| Formula | Space group | Case | Theory | Remark | Result |
|---|---|---|---|---|---|
| trigonal Mo3TaS7Se | P3m1 | neutral point defect V_Se, 48-atom simulation cell, with respect to the elemental phases | SCAN+rVV10 | doubtful: it includes the strain energy of another functional's geometry | formation energy 2.85 eV |
| monoclinic Hg6CdSeTe4S2 | Cm | - | r2SCAN | - | shear modulus (Hill average) 13.96 GPa; Young's modulus (Hill average) 37.95 GPa; energy of mixing from CdHg6SeTe6 and CdHg6SeS6 in the Imm2 structure 10.38 meV/atom; Poisson's ratio (Hill average) 0.359; longitudinal speed of sound in a polycrystal 2.933 km/s; transverse speed of sound in a polycrystal 1.374 km/s |
| hexagonal Ag3Pd2Mg3 | P-62m | point defect Mn_Mg, 1 out of 9 | PBEsol | - | substitution energy 1.30 eV |
| 1T-zirconium disulphide | - | - | r2SCAN+D3(BJ) | - | volume 22.7 Å³ per atom |